Relaxed structures from a DFT study of these cases:
- (ethylcyclopentadienyl)(pyrrolyl)ruthenium adsorbed on a full inhibitor layer of butanethiol (bound by BuSH → C4H9S* + ½ H2; 6.1 per nm²) on bare Cu(111)
- the reaction Ru(EtCp)(NC4H4) → C11H12NRu* + H* (by C-H scission; Ru(EtCp)(NC4H4) = (ethylcyclopentadienyl)(pyrrolyl)ruthenium) at a full inhibitor layer of butanethiol (bound by BuSH → C4H9S* + ½ H2; 6.1 per nm²) on bare Cu(111)
- the reaction [C4H9S]* + Ru(EtCp)(NC4H4) → EtCp* + [C4H9S]Ru(NC4H4) (Ru(EtCp)(NC4H4) = (ethylcyclopentadienyl)(pyrrolyl)ruthenium) at a full inhibitor layer of butanethiol (bound by BuSH → C4H9S* + ½ H2; 6.1 per nm²) on bare Cu(111)
- (ethylcyclopentadienyl)(pyrrolyl)ruthenium adsorbed on a full inhibitor layer of butanethiol (bound by BuSH → C4H9S* + ½ H2; 6.1 per nm²), less one molecule per cell, on bare Cu(111)
- the reaction [C4H9S]* + Ru(EtCp)(NC4H4) → EtCp* + [C4H9S]Ru(NC4H4) (Ru(EtCp)(NC4H4) = (ethylcyclopentadienyl)(pyrrolyl)ruthenium) at a full inhibitor layer of butanethiol (bound by BuSH → C4H9S* + ½ H2; 6.1 per nm²), less one molecule per cell, on bare Cu(111)
- the reaction Ru(EtCp)(NC4H4) → C11H12NRu* + H* (by C-H scission; Ru(EtCp)(NC4H4) = (ethylcyclopentadienyl)(pyrrolyl)ruthenium) at a full inhibitor layer of butanethiol (bound by BuSH → C4H9S* + ½ H2; 6.1 per nm²), less one molecule per cell, on bare Cu(111)

They can include metastable forms and reference structures, such as a clean host or a free molecule. Learned potentials proposed many of the starting structures, and made any amorphous part.

A slab (C43Cu108H85NRuS8), relaxed in r2SCAN+rVV10 with the first 54 atoms held:
246
Lattice="13.0813 0 0 -6.5407 11.3288 0 0 0 30" pbc="T T F"
Cu 2.907 0 6
Cu 7.267 0 6
Cu 11.628 0 6
Cu 0.727 1.259 6
Cu 5.087 1.259 6
Cu 9.448 1.259 6
Cu -1.454 2.518 6
Cu 2.907 2.518 6
Cu 7.267 2.518 6
Cu 0.727 3.776 6
Cu 5.087 3.776 6
Cu 9.448 3.776 6
Cu -1.454 5.035 6
Cu 2.907 5.035 6
Cu 7.267 5.035 6
Cu -3.634 6.294 6
Cu 0.727 6.294 6
Cu 5.087 6.294 6
Cu -1.454 7.553 6
Cu 2.907 7.553 6
Cu 7.267 7.553 6
Cu -3.634 8.811 6
Cu 0.727 8.811 6
Cu 5.087 8.811 6
Cu -5.814 10.07 6
Cu -1.453 10.07 6
Cu 2.907 10.07 6
Cu 1.454 0 8.056
Cu 5.814 0 8.056
Cu 10.174 0 8.056
Cu -0.727 1.259 8.056
Cu 3.634 1.259 8.056
Cu 7.994 1.259 8.056
Cu 1.454 2.518 8.056
Cu 5.814 2.518 8.056
Cu 10.174 2.518 8.056
Cu -0.727 3.776 8.056
Cu 3.634 3.776 8.056
Cu 7.994 3.776 8.056
Cu -2.907 5.035 8.056
Cu 1.454 5.035 8.056
Cu 5.814 5.035 8.056
Cu -0.727 6.294 8.056
Cu 3.634 6.294 8.056
Cu 7.994 6.294 8.056
Cu -2.907 7.553 8.056
Cu 1.454 7.553 8.056
Cu 5.814 7.553 8.056
Cu -5.087 8.811 8.056
Cu -0.727 8.811 8.056
Cu 3.634 8.811 8.056
Cu -2.907 10.07 8.056
Cu 1.454 10.07 8.056
Cu 5.814 10.07 8.056
Cu 10.916 1.24 10.141
Cu 2.172 1.263 10.113
Cu 6.537 1.251 10.114
Cu 0.022 2.542 10.105
Cu 4.362 2.523 10.098
Cu 8.719 2.507 10.067
Cu -2.176 3.777 10.089
Cu 6.536 3.761 10.097
Cu 4.343 5.023 10.129
Cu 8.699 5.03 10.097
Cu -2.179 6.278 10.086
Cu 2.164 6.265 10.096
Cu 6.533 6.293 10.078
Cu -0.005 7.522 10.106
Cu 4.356 7.542 10.094
Cu 8.724 7.537 10.101
Cu -2.201 8.801 10.118
Cu 2.14 8.793 10.1
Cu 6.531 8.811 10.117
Cu -4.374 10.061 10.092
Cu -0.01 10.067 10.1
Cu 4.358 10.083 10.11
Cu -2.185 11.319 10.088
Cu 2.176 11.319 10.078
Cu 6.533 11.316 10.136
Cu 2.184 3.755 10.187
Cu 0.002 5.008 10.18
Cu 9.466 1.247 12.114
Cu 0.75 1.278 12.135
Cu 5.152 1.261 12.115
Cu -1.443 2.593 12.093
Cu 7.28 2.57 12.137
Cu 9.434 3.734 12.066
Cu 7.273 5.037 12.124
Cu 5.09 6.334 12.129
Cu 9.433 6.314 12.127
Cu -1.47 7.506 12.101
Cu 2.872 7.521 12.077
Cu 7.261 7.513 12.11
Cu 5.091 8.764 12.129
Cu 2.816 10.034 12.074
Cu -1.501 10.12 12.129
Cu -3.663 11.314 12.086
Cu 0.729 11.288 12.139
Cu 2.969 2.492 12.213
Cu 5.086 3.756 12.154
Cu -1.41 5.053 12.203
Cu 2.921 5.076 12.237
Cu 0.735 6.292 12.229
Cu -3.632 8.807 12.177
Cu 0.659 8.798 12.173
Cu -5.793 10.092 12.186
Cu 5.067 11.247 12.288
Cu 0.815 3.803 12.35
S -0.701 1.328 13.869
S 8.068 1.382 13.906
S -2.957 5.122 13.889
S 5.883 5.107 13.938
S 4.185 9.751 13.909
S 3.996 1.204 14.009
S -5.063 8.844 13.983
S -0.87 9.054 13.968
H 1.853 8.51 14.081
N 0.994 3.707 14.373
H 4.128 7.03 14.388
Ru 1.617 5.668 14.626
H 3.021 3.222 14.708
H -1.022 4.132 14.846
C 2.04 7.749 14.817
C 3.242 6.998 14.993
H 7.768 6.051 15.104
H -6.008 11.079 15.147
H -0.494 11.11 15.149
H 9.685 2.659 15.159
C 2.116 3.556 15.168
C -0.025 4.042 15.241
H 9.947 0.913 15.301
C 9.191 1.701 15.343
H 5.94 1.859 15.27
H 4.739 3.13 15.3
H 7.645 4.297 15.344
C 7.086 5.235 15.349
H -1.48 6.402 15.275
C 0.247 0.782 15.352
H 1.16 1.377 15.375
C 4.876 2.053 15.413
C -2.515 6.08 15.406
H -3.162 6.957 15.413
H -3.101 8.963 15.358
H 0.814 9.967 15.44
C -0.272 10.076 15.398
H 5.2 8.298 15.539
C -4.106 9.361 15.489
H -4.028 10.451 15.467
C 4.852 9.331 15.58
H 5.732 9.951 15.703
C 1.149 7.363 15.855
H 0.145 7.714 15.973
C 3.092 6.247 16.199
C 1.714 3.462 16.54
H 2.966 8.942 16.547
H 11.687 0.253 16.636
C 12.528 0.942 16.631
C 8.416 1.684 16.649
H 7.66 2.476 16.635
C 0.384 3.772 16.579
H -2.099 4.329 16.577
H 3.823 5.566 16.6
H 5.881 6.457 16.632
H 7.869 0.74 16.725
H 3.272 1.458 16.714
C 4.362 1.544 16.748
H -0.993 1.939 16.655
H 5.533 4.738 16.714
H 9.348 4.898 16.713
C -2.699 5.237 16.651
C 6.345 5.465 16.653
H 8.245 7.757 16.714
H -1.131 8.58 16.73
C 3.857 9.544 16.707
C -0.931 9.656 16.708
H 3.515 10.583 16.719
C 1.85 6.543 16.795
C -4.776 8.851 16.754
H 7.269 9.197 16.791
H -1.916 10.111 16.77
H 4.735 0.538 16.919
H 2.363 3.275 17.378
H -0.242 3.832 17.455
H 1.209 1.317 17.792
H 9.872 2.786 17.791
H 4.4 3.436 17.771
H -1.31 6.408 17.788
H 0.923 9.651 17.783
C 0.296 0.721 17.877
H 10.061 1.057 17.879
C 9.312 1.851 17.875
C 4.768 2.417 17.93
H 7.648 4.334 17.933
C 7.188 5.327 17.916
C -2.32 6.004 17.911
H 8.013 6.042 17.895
C -0.096 10.029 17.928
H -5.922 11.008 17.91
H 5.859 2.499 17.971
H -2.979 6.871 18.012
H 4.791 8.131 18.019
H -3.051 8.851 18.035
C -4.054 9.275 18.032
H -3.916 10.362 18.031
H -0.004 11.118 17.983
C 4.47 9.179 18.055
H 0.607 5.497 18.199
C 1.414 6.231 18.19
H 5.378 9.767 18.218
H 0.977 7.15 18.598
H 2.937 4.797 18.793
H -1.709 4.315 19.14
C 2.534 5.76 19.11
H 3.361 6.473 19.126
H 2.617 8.765 19.104
C -0.42 1.071 19.175
H 3.147 1.816 19.243
C 8.552 1.824 19.195
H -0.747 2.115 19.173
H 5.548 4.826 19.249
C -2.39 5.171 19.184
C 6.374 5.537 19.186
H 5.949 6.543 19.216
H -0.8 8.424 19.215
C 3.51 9.385 19.218
C -0.658 9.508 19.245
H 11.772 0.454 19.326
H 8.006 0.886 19.319
C 4.239 1.884 19.254
H 7.823 2.636 19.261
H 9.686 4.774 19.343
C -4.776 8.844 19.301
H 7.292 9.252 19.348
H 3.179 10.425 19.276
H 8.219 7.756 19.354
H 4.627 0.882 19.453
H -1.63 9.954 19.469
H 0.233 0.927 20.039
H 9.234 1.926 20.042
H 4.527 2.523 20.092
H 6.992 5.414 20.079
H 2.168 5.643 20.132
H -2.12 5.762 20.062
H 0.012 9.736 20.077
H 3.974 9.128 20.174
H -4.241 9.177 20.194

A slab (C43Cu108H85NRuS8), relaxed in r2SCAN+rVV10 with the first 54 atoms held:
246
Lattice="13.0813 0 0 -6.5407 11.3288 0 0 0 30" pbc="T T F"
Cu 2.907 0 6
Cu 7.267 0 6
Cu 11.628 0 6
Cu 0.727 1.259 6
Cu 5.087 1.259 6
Cu 9.448 1.259 6
Cu -1.454 2.518 6
Cu 2.907 2.518 6
Cu 7.267 2.518 6
Cu 0.727 3.776 6
Cu 5.087 3.776 6
Cu 9.448 3.776 6
Cu -1.454 5.035 6
Cu 2.907 5.035 6
Cu 7.267 5.035 6
Cu -3.634 6.294 6
Cu 0.727 6.294 6
Cu 5.087 6.294 6
Cu -1.454 7.553 6
Cu 2.907 7.553 6
Cu 7.267 7.553 6
Cu -3.634 8.811 6
Cu 0.727 8.811 6
Cu 5.087 8.811 6
Cu -5.814 10.07 6
Cu -1.453 10.07 6
Cu 2.907 10.07 6
Cu 1.454 0 8.056
Cu 5.814 0 8.056
Cu 10.174 0 8.056
Cu -0.727 1.259 8.056
Cu 3.634 1.259 8.056
Cu 7.994 1.259 8.056
Cu 1.454 2.518 8.056
Cu 5.814 2.518 8.056
Cu 10.174 2.518 8.056
Cu -0.727 3.776 8.056
Cu 3.634 3.776 8.056
Cu 7.994 3.776 8.056
Cu -2.907 5.035 8.056
Cu 1.454 5.035 8.056
Cu 5.814 5.035 8.056
Cu -0.727 6.294 8.056
Cu 3.634 6.294 8.056
Cu 7.994 6.294 8.056
Cu -2.907 7.553 8.056
Cu 1.454 7.553 8.056
Cu 5.814 7.553 8.056
Cu -5.087 8.811 8.056
Cu -0.727 8.811 8.056
Cu 3.634 8.811 8.056
Cu -2.907 10.07 8.056
Cu 1.454 10.07 8.056
Cu 5.814 10.07 8.056
Cu 2.156 1.238 10.091
Cu 6.536 1.244 10.117
Cu 10.885 1.254 10.125
Cu -0.002 2.534 10.117
Cu 4.35 2.506 10.103
Cu 8.728 2.53 10.104
Cu 6.531 3.758 10.078
Cu 10.896 3.763 10.108
Cu 4.339 5.015 10.142
Cu 8.7 5.021 10.105
Cu -2.181 6.271 10.08
Cu 2.196 6.27 10.146
Cu 6.528 6.291 10.083
Cu 0.009 7.52 10.09
Cu 4.362 7.533 10.092
Cu 8.711 7.545 10.067
Cu -2.19 8.797 10.106
Cu 2.175 8.798 10.123
Cu 6.526 8.802 10.116
Cu -4.361 10.075 10.094
Cu 0.003 10.061 10.11
Cu 4.36 10.073 10.076
Cu -6.536 11.325 10.104
Cu -2.182 11.3 10.114
Cu 2.177 11.322 10.094
Cu 2.161 3.765 10.154
Cu 0 4.986 10.163
Cu 5.128 1.253 12.133
Cu 2.928 2.461 12.146
Cu -1.468 2.58 12.134
Cu 7.276 2.579 12.108
Cu 5.088 3.692 12.146
Cu 7.266 5.035 12.107
Cu 0.75 6.244 12.134
Cu 5.097 6.324 12.142
Cu 9.415 6.334 12.072
Cu -1.472 7.486 12.081
Cu 7.26 7.501 12.125
Cu -3.632 8.803 12.117
Cu 5.096 8.801 12.121
Cu -5.817 10.109 12.133
Cu 2.916 10.138 12.104
Cu -3.687 11.315 12.149
Cu 5.102 11.274 12.122
Cu 0.693 1.269 12.18
Cu 9.444 1.287 12.159
Cu 9.442 3.792 12.187
Cu -1.408 5.031 12.17
Cu 2.929 7.494 12.169
Cu 0.78 8.753 12.152
Cu -1.453 10.052 12.154
Cu 0.734 11.257 12.159
Cu 2.957 4.967 12.258
Cu 0.714 3.766 12.547
H 1.57 2.383 13.079
S 11.977 1.248 13.914
S 7.915 1.279 13.894
S 5.849 5.003 13.89
S -2.85 5.08 13.912
S -0.658 8.831 13.89
S 7.962 8.775 13.876
S 3.658 8.974 13.897
S 4.089 0.511 13.954
C 1.133 4.741 14.231
N 2.532 4.84 14.359
C 0.575 5.916 14.836
C 2.828 6.07 14.925
H -0.474 6.162 14.866
H 3.852 6.399 14.995
H 0.792 0.383 15.137
H 2.966 2.295 15.202
H 7.721 4.242 15.189
H 7.58 6.008 15.21
C 1.639 6.797 15.173
H -3.407 7.779 15.244
H -3.314 9.555 15.237
H 5.526 9.815 15.167
C 0.104 1.218 15.308
H 9.835 1.372 15.344
H 0.663 2.159 15.276
C 7.022 5.073 15.314
H 5.415 8.057 15.254
C -3.989 8.7 15.335
C 4.837 8.984 15.327
H 1.055 9.691 15.332
H -0.368 10.746 15.287
C 3.848 1.671 15.359
H 4.723 2.328 15.369
H -1.306 3.94 15.371
C -0.037 9.709 15.39
C 8.834 0.957 15.459
C -2.342 4.266 15.494
H 1.574 7.822 15.487
H 2.398 11.202 15.513
H 10.103 3.386 15.597
H 11.74 0.207 16.541
H 4.57 0.088 16.616
H 2.826 0.245 16.595
C 3.758 0.822 16.618
C 12.403 1.076 16.6
H 8.057 2.61 16.591
C 6.258 4.999 16.624
Ru 1.83 5.281 16.633
H 9.569 5.648 16.647
H 5.488 5.777 16.63
H -1.8 6.031 16.605
H 7.555 7.92 16.609
C -4.815 8.753 16.607
C 4.096 9.087 16.649
H -5.424 9.663 16.593
H 7.068 1.169 16.674
C 8.107 1.518 16.667
H 11.751 1.949 16.713
H 5.719 4.046 16.681
C -2.514 5.202 16.677
H -0.292 8.001 16.686
H 3.318 8.323 16.684
H -1.646 9.104 16.662
C -0.556 9.065 16.663
H 3.582 10.052 16.705
H 0.873 0.098 17.723
C 0.217 0.97 17.821
H 0.873 1.844 17.834
H 3.015 2.391 17.834
H 7.968 4.412 17.781
C 7.173 5.162 17.832
H 7.678 6.131 17.768
H 4.04 6.616 17.797
H 5.556 7.992 17.801
H 5.801 9.709 17.787
H 9.838 1.465 17.944
C 3.819 1.656 17.884
H 4.758 2.225 17.882
H -3.321 7.834 17.85
H 1.606 7.777 17.914
C -3.969 8.718 17.874
C 5.022 8.948 17.855
H -3.301 9.584 17.874
H 1.082 9.736 17.884
C -0.014 9.76 17.909
H -0.279 10.822 17.87
H 8.854 0.03 18.019
C 8.8 1.12 17.968
H 10.122 3.582 18.018
H -1.284 4.087 18.027
C -2.312 4.466 17.998
C 3.122 6.141 18.091
C 1.833 6.751 18.148
C 2.976 4.785 18.488
H 3.787 4.087 18.593
C 0.902 5.752 18.561
H -0.15 5.907 18.731
C 1.613 4.547 18.838
C 12.502 0.867 19.113
H 5.329 11.31 19.11
H 4.522 0.114 19.242
H 2.77 0.301 19.219
C 3.717 0.847 19.169
H 7.056 1.339 19.241
C 8.104 1.652 19.212
H 11.842 1.729 19.239
H 8.121 2.743 19.242
C 6.457 5.05 19.171
C -2.605 5.323 19.224
H -2.051 6.266 19.204
H 7.625 7.86 19.214
C -4.784 8.72 19.161
C 4.306 9.065 19.196
C -0.508 9.161 19.22
H -5.401 9.619 19.24
H 3.709 9.98 19.245
H 5.98 4.073 19.281
H 9.418 5.585 19.275
H 5.68 5.811 19.277
H -0.19 8.124 19.329
H -1.598 9.179 19.277
H 3.631 8.229 19.371
H 1.639 2.536 19.565
H 0.059 3.301 19.581
C 1.121 3.476 19.748
H 0.067 0.811 19.992
H 7.153 5.169 20.005
H -4.134 8.687 20.038
H 5.021 9.093 20.021
H 8.586 1.289 20.124
H 3.777 1.49 20.051
H -2.343 4.803 20.149
H -0.12 9.716 20.077
C 1.339 3.882 21.21
H 2.399 4.046 21.412
H 0.81 4.809 21.44
H 0.978 3.104 21.886

A slab (C43Cu108H85NRuS8), relaxed in r2SCAN+rVV10 with the first 54 atoms held:
246
Lattice="13.0813 0 0 -6.5407 11.3288 0 0 0 30" pbc="T T F"
Cu 2.907 0 6
Cu 7.267 0 6
Cu 11.628 0 6
Cu 0.727 1.259 6
Cu 5.087 1.259 6
Cu 9.448 1.259 6
Cu -1.454 2.518 6
Cu 2.907 2.518 6
Cu 7.267 2.518 6
Cu 0.727 3.776 6
Cu 5.087 3.776 6
Cu 9.448 3.776 6
Cu -1.454 5.035 6
Cu 2.907 5.035 6
Cu 7.267 5.035 6
Cu -3.634 6.294 6
Cu 0.727 6.294 6
Cu 5.087 6.294 6
Cu -1.454 7.553 6
Cu 2.907 7.553 6
Cu 7.267 7.553 6
Cu -3.634 8.811 6
Cu 0.727 8.811 6
Cu 5.087 8.811 6
Cu -5.814 10.07 6
Cu -1.453 10.07 6
Cu 2.907 10.07 6
Cu 1.454 0 8.056
Cu 5.814 0 8.056
Cu 10.174 0 8.056
Cu -0.727 1.259 8.056
Cu 3.634 1.259 8.056
Cu 7.994 1.259 8.056
Cu 1.454 2.518 8.056
Cu 5.814 2.518 8.056
Cu 10.174 2.518 8.056
Cu -0.727 3.776 8.056
Cu 3.634 3.776 8.056
Cu 7.994 3.776 8.056
Cu -2.907 5.035 8.056
Cu 1.454 5.035 8.056
Cu 5.814 5.035 8.056
Cu -0.727 6.294 8.056
Cu 3.634 6.294 8.056
Cu 7.994 6.294 8.056
Cu -2.907 7.553 8.056
Cu 1.454 7.553 8.056
Cu 5.814 7.553 8.056
Cu -5.087 8.811 8.056
Cu -0.727 8.811 8.056
Cu 3.634 8.811 8.056
Cu -2.907 10.07 8.056
Cu 1.454 10.07 8.056
Cu 5.814 10.07 8.056
Cu 2.155 1.228 10.094
Cu 6.532 1.24 10.126
Cu 10.884 1.252 10.126
Cu -0.003 2.532 10.122
Cu 4.355 2.5 10.098
Cu 8.724 2.527 10.104
Cu 2.16 3.772 10.126
Cu 6.535 3.759 10.079
Cu 10.894 3.758 10.108
Cu 4.342 5.017 10.135
Cu 8.698 5.023 10.106
Cu -2.183 6.271 10.08
Cu 2.195 6.273 10.143
Cu 6.531 6.293 10.087
Cu 0.01 7.52 10.091
Cu 4.362 7.536 10.089
Cu 8.711 7.55 10.067
Cu -2.189 8.798 10.105
Cu 2.173 8.8 10.125
Cu 6.528 8.805 10.116
Cu -4.357 10.082 10.104
Cu 0.005 10.063 10.11
Cu 4.357 10.074 10.079
Cu -6.539 11.324 10.105
Cu -2.184 11.301 10.117
Cu 2.175 11.32 10.099
Cu -0.005 4.989 10.158
Cu 2.912 2.476 12.09
Cu -1.475 2.567 12.143
Cu 7.27 2.566 12.111
Cu 5.085 3.679 12.132
Cu 7.262 5.032 12.118
Cu 0.745 6.242 12.137
Cu 5.095 6.334 12.136
Cu 9.409 6.343 12.068
Cu -1.467 7.484 12.079
Cu 7.261 7.509 12.128
Cu -3.624 8.811 12.121
Cu 5.102 8.808 12.12
Cu -5.803 10.118 12.135
Cu -1.447 10.052 12.141
Cu 2.916 10.131 12.114
Cu 5.103 11.274 12.128
Cu 2.888 -0.001 12.204
Cu 5.114 1.235 12.159
Cu 0.696 1.258 12.188
Cu 9.446 1.281 12.156
Cu 9.432 3.784 12.181
Cu -1.425 5.023 12.164
Cu 2.962 4.972 12.231
Cu 2.926 7.498 12.162
Cu 0.772 8.752 12.157
Cu 0.736 11.259 12.174
Cu 0.703 3.759 12.48
H 1.568 2.387 13.048
S 12.001 1.23 13.934
S 7.96 1.274 13.911
S 5.803 5.009 13.872
S -2.89 5.098 13.895
S 7.967 8.785 13.878
S -0.677 8.867 13.9
S 3.667 8.934 13.898
S 4.131 0.512 14.046
C 1.114 4.784 14.128
N 2.511 4.86 14.304
H 2.908 2.518 14.664
C 0.552 5.958 14.735
H -0.497 6.207 14.76
C 2.803 6.053 14.944
C 3.715 1.945 15.116
H 4.594 2.596 15.135
H 3.828 6.357 15.069
H 0.744 0.296 15.195
H 7.509 5.986 15.235
C 1.618 6.794 15.168
H -3.373 7.807 15.22
H 5.482 8.041 15.202
H 9.903 1.381 15.329
H 0.711 2.077 15.309
H 7.553 4.216 15.302
C -3.986 8.705 15.337
C 4.831 8.908 15.344
H -3.339 9.585 15.27
H 1.122 9.642 15.29
H 5.45 9.805 15.257
H -0.264 10.742 15.315
C 8.921 0.926 15.45
C 0.102 1.168 15.352
H -1.425 3.983 15.448
C 6.895 5.088 15.354
C 0.035 9.695 15.391
C -2.475 4.285 15.502
H 1.563 7.796 15.547
H 2.527 11.173 15.469
H 9.984 3.391 15.561
H 2.577 0.685 16.423
C 3.331 1.475 16.505
Ru 1.653 5.173 16.517
H 11.675 0.267 16.604
H 8.06 2.517 16.605
C 6.081 5.113 16.639
H 9.344 5.661 16.559
H 5.404 5.975 16.629
H -2.034 6.052 16.635
H 7.58 7.842 16.588
H -0.309 7.959 16.625
C -4.811 8.692 16.608
H -5.441 9.587 16.63
H 4.967 0.158 16.738
H 7.172 1.017 16.684
C 12.397 1.09 16.652
C 8.184 1.429 16.674
H 5.439 4.225 16.691
C -2.744 5.219 16.668
H 3.455 7.957 16.693
C 4.082 8.852 16.664
C -0.463 9.042 16.671
H -1.544 9.187 16.743
H 3.405 9.711 16.734
H 11.806 2.007 16.756
H 2.847 2.324 16.995
C 4.5 0.951 17.325
H 5.257 1.74 17.414
H 7.701 4.345 17.806
H 7.61 6.086 17.781
H -3.318 7.744 17.829
H 5.648 7.954 17.834
H -3.261 9.489 17.841
H 1.299 9.497 17.828
H 5.695 9.697 17.808
H -5.775 11.32 17.804
C 0.203 0.928 17.88
H 0.951 1.721 17.871
C 6.999 5.182 17.855
C -3.946 8.64 17.861
C 5.013 8.845 17.874
C 0.213 9.617 17.915
H 0.05 10.696 17.931
C 8.9 1.076 17.975
H 9.904 1.507 17.968
H 9.696 3.655 17.977
H -1.679 3.979 18.05
C 10.428 4.468 17.994
H -0.565 6.099 18.044
H 1.686 7.568 17.96
H 2.501 11.321 18.02
C 1.628 6.509 18.142
C 0.433 5.721 18.17
C 2.731 5.639 18.36
H 3.77 5.922 18.396
C 0.812 4.373 18.45
H 0.151 3.541 18.623
C 2.226 4.33 18.597
C 4.134 0.413 18.715
H 3.072 0.163 18.778
H 3.973 3.131 18.76
H -1.852 10.841 18.955
H 2.48 2.298 19.14
H 11.777 0.146 19.236
C 12.509 0.955 19.19
C 8.145 1.54 19.213
H 8.03 2.628 19.225
C 3.003 3.245 19.245
C 6.295 5.161 19.203
C -2.881 5.313 19.242
H 9.207 5.763 19.243
H 7.657 7.827 19.24
C -4.735 8.672 19.164
C 4.274 8.89 19.205
C -0.27 9.01 19.232
H -5.33 9.585 19.245
H 7.141 1.108 19.25
H 11.955 1.892 19.307
H 5.678 4.268 19.314
H 5.65 6.034 19.337
H -2.159 6.128 19.327
H 3.635 8.015 19.344
H -1.359 8.926 19.254
H 3.633 9.774 19.272
H 0.129 8.011 19.397
H 4.344 1.128 19.508
H 7.018 5.165 20.022
H -4.067 8.633 20.028
H 4.974 8.926 20.043
H 0.093 0.854 20.05
H 8.666 1.253 20.13
H 10.291 4.704 20.144
H 0.032 9.629 20.081
C 3.198 3.547 20.734
H 3.743 4.483 20.875
H 3.76 2.749 21.224
H 2.234 3.644 21.237
